Crystal  System  Functional  Remark  Result
clean AlN(10-10) surface  ordered monolayer of the carboxylic acid C13H26O2 (R-COOH → RCOO* + H*, R = dodecyl, H* on a surface anion), 4.32 molecules per nm², 2 per cell  optB88-vdW on rev-vdW-DF2 geometries  this kind of calculation missed its lab check; such changes were mostly too negative  ΔΦ (vacuum level shift, no band bending) -0.51 eV
unmodified aluminum (111)  ordered monolayer of the sulfonic acid C10H5F17O3S (R-SO3H → RSO3* + ½ H2, R = 1H,1H,2H,2H-perfluorodecyl), 2.9 molecules per nm², 1 per cell  optB88-vdW on rev-vdW-DF2 geometries  this kind of calculation missed its lab check; such changes were mostly too negative; noisy by about 0.05 eV; a thicker slab binds a little more weakly  ΔWF upon coating 0.11 eV
H-terminated diamond(111), with one H on each top C atom  ordered monolayer of the alkyne C6H10 (C-H* + R-C≡CH → C-CH=CHR*, R = butyl), 4.56 molecules per nm², 1 per cell  BEEF-vdW on rev-vdW-DF2 geometries  this kind of calculation missed its lab check; such changes were mostly too negative  ΔΦ (vacuum level shift, no band bending) -0.47 eV
uncoated beta-Ga₂O₃(010)  ordered monolayer of the alcohol C4H10O (R-OH → RO* + H*, R = butyl, H* on a surface anion), 2.91 molecules per nm², 2 per cell  rev-vdW-DF2  this kind of calculation missed its lab check; such changes were mostly too negative  ΔΦ (vacuum level shift, no band bending) -1.43 eV
bare NiAl(110)  ordered monolayer of the carboxylic acid C13H26O2 (R-COOH → RCOO* + ½ H2, R = dodecyl), 4.33 molecules per nm², 1 per cell  rev-vdW-DF2  this kind of calculation missed its lab check; such changes were mostly too negative  ΔWF upon coating -1.82 eV
bare rutile SnO₂(110)  ordered monolayer of the phosphonic acid C8H19O3P (R-PO(OH)2 → RPO3H* + H*, R = octyl, H* on a surface anion), 3.11 molecules per nm², 2 per cell  r2SCAN+rVV10 on rev-vdW-DF2 geometries  this kind of calculation missed its lab check; sensitive to the slab's thickness; such changes were mostly too negative; a proton has passed between the heads, so the equation gives their average form  ΔΦ (vacuum level shift, no band bending) -1.42 eV
unmodified ruthenium (0001)  ordered monolayer of C6H6O (R-OH → RO* + ½ H2, R = phenyl), 4.54 molecules per nm², 2 per cell  r2SCAN+rVV10 on rev-vdW-DF2 geometries  this kind of calculation missed its lab check; such changes were mostly too negative  ΔWF upon coating -1.29 eV
unmodified iridium (111)  ordered monolayer of the phosphonic acid C18H39O3P (R-PO(OH)2 → RPO3H* + ½ H2, R = octadecyl), 3.93 molecules per nm², 1 per cell  optB88-vdW on rev-vdW-DF2 geometries  this kind of calculation missed its lab check; such changes were mostly too negative; noisy by about 0.05 eV  ΔWF upon coating -2.06 eV